DFT results

Task: estimate the rev-vdW-DF2//r²SCAN+rVV10 result for N2 on the bare (110) surface of rutile SnO2 (molecular adsorption, coverage 0.78 nm⁻²) (remark: depends on the slab's thickness).
Answer: binding energy to the surface (negative if bound) -0.31 eV

Q: What does r²SCAN+rVV10 give for RuCp2 adsorbed on fluorinated MgO(111), with 13.1 bridging F per nm² (molecular adsorption, coverage 1.09 nm⁻²) (remark: not checked against measurements)?
A: The binding energy to the surface (negative if bound) is -0.39 eV.